First-principles data

Mn diffusion along the coherent interface of Cu(111) with two sheets of h-BN, domain-matched at 1:1 surface unit cells, 0° twist, BN carrying strains of 0.7% and 0.7% | RPBE+D4 (remark: the same calculation in r2SCAN missed its lab check; an idealized interface) | Em(Mn_Cu–V_Cu) along [1̄01] 0.88 eV | Em(Mn_Cu–V_Cu) along [12̄1] 0.88 eV
Mn diffusion along the coincidence interface of Cu(111) with C-terminated 3C-SiC(-1-1-1), matched at 13:9 surface cells, rotated by 13.9°, SiC strained by -1.4% and -1.4% | r²SCAN (remark: this method missed its lab check; an idealized interface) | Em(Mn_Cu–V_Cu) along [1̄01] 0.81 eV | Em(Mn_Cu–V_Cu) along [12̄1] 0.81 eV